LAK gives the (11-20) surface of NaBiS2 [R-3m] (8.0 Å film) (remark: doubtful: it includes the strain energy of another functional's geometry) a γ<sub>surf</sub> of 0.38 J/m².
PET-OMat-S (machine-learned potential) predicts that a (100)-oriented indium surface [I4/mmm] (11.5 Å thick) (remark: doubtful) has a γ<sub>surf</sub> of 0.40 J/m². As measured, In (I4/mmm) has a mean surface energy of 0.63 J/m² (generally measured just below melting point).
AM05 predicts that a (110)-oriented LuScP<sub>2</sub> surface [P4/mmm] (8.2 Å thick) (remark: doubtful: it includes the strain energy of another functional's geometry) has a γ<sub>surf</sub> of 0.91 J/m².
SevenNet-l3i5 (machine-learned potential) predicts that the (110) surface of RuIr [P4/mmm] (5.7 Å film) has a γ<sub>surf</sub> of 2.71 J/m².
PBE gives a (11-20)-oriented strontium nitride fluoride surface [R-3m] (5.7 Å thick) a γ<sub>surf</sub> of 1.00 J/m².
PBEsol gives a (11-20)-oriented Y<sub>2</sub>CH<sub>2</sub> surface [P-3m1] (7.3 Å thick) a γ<sub>surf</sub> of 1.56 J/m².
LDA gives a (11-20)-oriented PtSeTe surface [P3m1] (5.9 Å thick) (remark: doubtful: it includes the strain energy of another functional's geometry) a γ<sub>surf</sub> of 1.00 J/m².
PET-OMAD-S (machine-learned potential) predicts that a (0001)-oriented CuZn<sub>3</sub> surface [P6<sub>3</sub>/mmc] (8.6 Å thick) has a γ<sub>surf</sub> of 1.05 J/m².
WC predicts that a (010)-oriented tin monosulfide surface [Pnma] (4.0 Å thick) (remark: doubtful: it includes the strain energy of another functional's geometry) has a γ<sub>surf</sub> of 0.43 J/m².
RPBE gives a (001)-oriented yttrium niobate surface [P2/c] (5.3 Å thick) (remark: doubtful: it includes the strain energy of another functional's geometry) a γ<sub>surf</sub> of 0.54 J/m².
PBEsol gives the (100) surface of Sc2GaN3 [Cmc21] (16.1 Å film) a γ<sub>surf</sub> of 1.58 J/m².
LDA gives the (010) surface of WMo2 [Fmmm] (11.1 Å film) (remark: doubtful: it includes the strain energy of another functional's geometry) a γ<sub>surf</sub> of 3.35 J/m².
MACE-MPA-0 (machine-learned potential) predicts that a (100)-oriented In<sub>5</sub>P<sub>4</sub>As surface [I-4m2] (4.2 Å thick) has a γ<sub>surf</sub> of 0.47 J/m².
SevenNet-l3i5 (machine-learned potential) gives a (010)-oriented TiWAl<sub>4</sub> surface [Amm2] (3.8 Å thick) a γ<sub>surf</sub> of 1.81 J/m².
Stillinger-Weber (force field) predicts that a (11-20)-oriented Cd<sub>2</sub>HgS<sub>2</sub>Se surface [P3m1] (8.5 Å thick) has a γ<sub>surf</sub> of 0.78 J/m².
MEAM (force field) gives a (11-20)-oriented CoCu surface [P-6m2] (6.1 Å thick) a γ<sub>surf</sub> of 1.70 J/m².
PBE predicts that a (0001)-oriented C40 tungsten disilicide surface (8.9 Å thick) has a γ<sub>surf</sub> of 1.93 J/m².
r2SCAN predicts that a (11-20)-oriented dibarium nitride surface [R-3m] (9.8 Å thick) has a γ<sub>surf</sub> of 0.33 J/m².
EAM (force field) predicts that a (100)-oriented Ti<sub>2</sub>W<sub>3</sub> surface [C2/m] (6.4 Å thick) has a γ<sub>surf</sub> of 2.71 J/m².
LDA predicts that a (110)-oriented fluorite-type scandium dihydride surface [Fm-3m] (10.0 Å thick) (remark: doubtful: it includes the strain energy of another functional's geometry) has a γ<sub>surf</sub> of 1.54 J/m².
vdW-DF predicts that a (100)-oriented SrCu<sub>2</sub>Sb<sub>2</sub> surface [P4/nmm] (11.5 Å thick) has a γ<sub>surf</sub> of 0.63 J/m².
MACE-MPA-0 (machine-learned potential) gives a (11-20)-oriented lanthanum oxyselenide surface [P-3m1] (4.0 Å thick) a γ<sub>surf</sub> of 0.76 J/m².
PBEsol gives a (001)-oriented rock-salt scandium nitride surface [Fm-3m] (13.4 Å thick) a γ<sub>surf</sub> of 1.34 J/m².
PET-OMat-S (machine-learned potential) predicts that a (110)-oriented Ta<sub>2</sub>NbC<sub>2</sub>Si surface [I4mm] (4.4 Å thick) has a γ<sub>surf</sub> of 1.70 J/m².
LDA gives the (100) surface of stishovite (SiO2) [P42/mnm] (14.7 Å film) (remark: doubtful: it includes the strain energy of another functional's geometry) a γ<sub>surf</sub> of 1.65 J/m². In experiments on SiO2 (amorphous), the mean surface energy is 0.26 J/m² (296 K, total surface energy, anhydrous, heat of solution).
PET-OMat-S (machine-learned potential) gives a (100)-oriented Ni<sub>3</sub>Fe surface [Pmmn] (8.1 Å thick) a γ<sub>surf</sub> of 2.06 J/m².
PET-OMAD-S+D3(BJ) (machine-learned potential) gives a (100)-oriented Ga<sub>3</sub>PSb<sub>2</sub> surface [I-4m2] (8.5 Å thick) a γ<sub>surf</sub> of 0.83 J/m².
r2SCAN gives a (11-20)-oriented Na<sub>2</sub>ClBr surface [R-3m] (8.0 Å thick) a γ<sub>surf</sub> of 0.34 J/m².
PBEsol+D3(BJ) gives a (111)-oriented antifluorite magnesium stannide surface (15.6 Å thick) (remark: doubtful: it includes the strain energy of another functional's geometry) a γ<sub>surf</sub> of 0.74 J/m².
r2SCAN predicts that a (100)-oriented Mg<sub>3</sub>Zn<sub>2</sub>O<sub>5</sub> surface [C2/m] (17.3 Å thick) has a γ<sub>surf</sub> of 2.86 J/m².
PET-OMat-S (machine-learned potential) predicts that the (001) surface of NiSbS [P213] (5.9 Å film) has a γ<sub>surf</sub> of 0.41 J/m².
r²SCAN+D3(BJ)-ATM predicts that the (100) surface of TiVO4 [P-421m] (9.1 Å film) (remark: doubtful: it includes the strain energy of another functional's geometry) has a γ<sub>surf</sub> of 0.85 J/m².